formula; symmetry; system; theory; result; expt.
CrF2(001); #14; 11.8-Å-thick slab; PBEsol; largest single-site spin moment (m_max) 3.081 μB; -
Sb2Se3; Pnma; sheet, 1 layer; LDA; computed bandgap energy 0.75 eV; bulk Sb2Se3 (Pnma): band gap = 1.2 eV (300 K)